Task: estimate the PET-OMat-S (machine-learned potential) result for Au8Cr (space group I4/mmm).
Answer: elastic constant C44 27.49 GPa, Poisson's ratio (Hill average) 0.428, longitudinal speed of sound in a polycrystal 2.976 km/s, transverse speed of sound in a polycrystal 1.056 km/s and elastic Debye temperature 137.3 K

Q: What does HSE06 give for a slab cut parallel to the (001) plane of Ag5Sc6Sn (≈7-Å-thick layer, film plane {110} in the underlying cubic frame, outermost Ag exchanged for Mg)?
A: The density of states within about 0.2 eV of the Fermi level is 0.921 states/eV per atom.

Task: estimate the TASK result for a neutral selenium self-interstitial in ordered Mg0.2Zn0.8Se (space group I-4) (30-atom host supercell).
Answer: calculated widest gap near the Fermi level 2.937 eV and calculated gap between filled and empty levels 2.937 eV

Q: What does r2SCAN give for a substitutional cadmium impurity at the palladium site (next to 3 Ni and 9 Pd) in NiPd5 (space group R32) (substitution level 1/20)?
A: The lattice constant a is 4.728 Å, the lattice constant c is 13.60 Å, the mean distance from the doped site to its 12 nearest neighbours is 2.769 Å and the change in volume per atom is 1.152 %.

Q: What does r²SCAN+rVV10 give for Cr substituting for Ta in HfTaSe2Te2 (space group Cm) (16.7% Cr)?
A: The lattice constant a is 14.57 Å, the lattice constant b is 3.728 Å, the lattice constant c is 6.456 Å, the mean distance from the doped site to its 6 nearest neighbours is 2.667 Å and the change in volume per atom is 0.571 %.

Q: What does HSE06 give for a neutral magnesium antisite on the nickel site in AlMgNiRu (space group F-43m) (32-atom host supercell)?
A: The density of states within about 0.4 eV of the Fermi level is 0.254 states/eV per atom.

Q: What does LDA give for a slab cut parallel to the (0001) plane of Ge3N4 (trigermanium tetranitride) (thickness ~8 Å, P replacing the outermost N atoms)?
A: The ionization potential is 5.84 eV.

Task: estimate the r2SCAN result for Al4Ni2TaTi (space group Pmm2).
Answer: volume 14.3 Å³ per atom

Q: What does MS-PBEl give for the (110) surface of FeAuSb4 (space group P2/m) (12.5 Å film)?
A: The calculated band gap is 0.00 eV.

Q: What does HSE06 give for Rh substituting for Be in BeO (space group P42/mnm) (1 in 16)?
A: The calculated widest gap near the Fermi level is 3.333 eV, the calculated gap between filled and empty levels is 3.333 eV and the net spin moment of the cell is 3 μB.
In experiments on undoped BeO (P63mc), the band gap is 10.59 eV (ground-state structure, not zinc-blende; at Γ).

Task: estimate the HISS result for a neutral Cd vacancy (site 4 of 4) in Cd7Se5Te2 (space group I-4m2) (28-atom cell).
Answer: calculated widest gap near the Fermi level 1.816 eV and calculated gap between filled and empty levels 1.816 eV

Task: estimate the r2SCAN result for ordered GaAs0.625Sb0.375 (space group Pmm2).
Answer: lattice constant a 4.140 Å, lattice constant b 8.285 Å and lattice constant c 11.64 Å

Task: estimate the HSE06 result for a neutral platinum antisite on the cobalt site (site 1 of 2) in Co6IrPt (space group P-6m2) (24-atom host supercell) (remark: doubtful: the cells may be in different spin or electronic states, so their differences needn't come from the stated change).
Answer: net spin moment of the cell 39.3 μB

Task: estimate the PBEsol+SOC result for a substitutional arsenic impurity at the oxygen site (site 1 of 4) in monazite-type lanthanum orthovanadate (substitution level 1/16).
Answer: net spin moment of the cell 0.993 μB, largest spin moment on one atom 0.307 μB and largest orbital moment on one atom, in size 0.015 μB

Task: estimate the PBEsol result for a substitutional zirconium impurity at the niobium site in Cl9Cs5Nb2S4 (space group Immm) (substitution level 1/4) (remark: doubtful).
Answer: calculated widest gap near the Fermi level 0.933 eV

Q: What does SG4 give for the (110) surface of SrCaHgAs2 (space group Cmc21) (12.7 Å film)?
A: The ionization potential is 3.01 eV.

Q: What does PBEsol give for a neutral aluminum antisite on the vanadium site in Al3V2 (space group C2/m) (supercell of 30 atoms, under vanadium-rich conditions)?
A: The defect formation energy is 0.98 eV.

Task: estimate the HSE06 result for a substitutional lead impurity at the silver site (next to 1 Ag, 1 In and 7 La) in Ag3InLa3 (space group P-1) (substitution level 1/12).
Answer: density of states within about 0.4 eV of the Fermi level 0.841 states/eV per atom

Q: What does PBEsol give for a neutral arsenic monovacancy in As2FeNb6 (space group P31m) (27-atom host supercell)?
A: The density of states within about 0.4 eV of the Fermi level is 0.733 states/eV per atom.

Task: estimate the HSE06 result for a substitutional hafnium impurity at the calcium site in AgCaGe2 (space group Pnma) (substitution level 1/8).
Answer: substitution energy 1.65 eV

Q: What does HISS give for a slab cut parallel to the (11-20) plane of Cl2CuK (roughly 10 angstroms thick, using the ordered phase's crystallographic axes, outermost potassium atoms replaced by sodium)?
A: The calculated smallest direct gap is 5.478 eV.

Q: What does PBEsol give for neutral hydrogen at an interstitial site in C5Nb2TaV2 (space group C2/m) (30-atom host supercell)?
A: The density of states within about 0.4 eV of the Fermi level is 0.412 states/eV per atom.

Task: estimate the HSE06 result for the (111) facet of OSc6Sn2 (space group Fm-3m) (d_slab = 20.5 Å).
Answer: density of states within about 0.2 eV of the Fermi level 0.950 states/eV per atom

Task: estimate the PBEsol result for a slab cut parallel to the (0001) plane of Sn2V (around 7 Å in thickness).
Answer: lattice constant a 5.216 Å, lattice constant b 9.034 Å, mean distance to the nearest neighbour 2.817 Å and height between the outermost atoms 5.166 Å